DFT results

[EAM (force field)] Cu₄Ag₃ (space group R3̄m) (remark: without LO-TO splitting): highest phonon wavenumber at q = 0 (without LO–TO splitting) = 256 cm-1